compound & symmetry & functional & net spin moment [μB per atom] \\
\hline
O & P4_2/mnm, #136 & HSE06+D3(BJ) & 1.00 \\